Formula, Case, Theory, Remark, Result
amorphous SiO2 with 4.1 OH per nm², "MoCl5 adsorbed on a full inhibitor layer of bis(dimethylamino)dimethylsilane (bound by SiMe2(NMe2)2 + H* → SiC4H12N* + C2H7N; 2.1 per nm²), less one molecule per cell,, 1.45 nm² cell, gas at 10 Pa", transition-state theory on rev-vdW-DF2//r2SCAN+rVV10, not checked against measurements; a better pose may have been missed; one patch of a glass that a learned potential made; the reference layer relaxed to a lower form; the slab has a lower form; with estimated vibrations, "log10 of the equilibrium fractional coverage of the molecular (non-dissociated) precursor state at 400 °C, ignoring its reactions -8.7"
amorphous Si3N4 with 4.3 NH2 and 4.3 NH per nm², "Si2Cl6 adsorbed, 1.16 nm² cell, gas at 10 Pa", transition-state theory on optB88-vdW//r2SCAN+rVV10, not checked against measurements; includes a surface proton's move; one patch of a glass that a learned potential made; the slab has a lower form, "log10 of the equilibrium fractional coverage of the molecular (non-dissociated) precursor state at 250 °C, ignoring its reactions -3.1"
"Ru (0001), bare", "tricarbonyl(trimethylenemethane)ruthenium adsorbed on a full inhibitor layer of butylamine (bound by BuNH2 → C4H10N* + ½ H2; 2.5 per nm²), lateral cell area 1.57 nm², under 10 Pa of gas", transition-state theory on rev-vdW-DF2//r2SCAN+rVV10, not checked against measurements; it binds more strongly between the inhibitors; with estimated vibrations, "log10 of the equilibrium fractional coverage of the molecular (non-dissociated) precursor state at 250 °C, ignoring its reactions -9.4"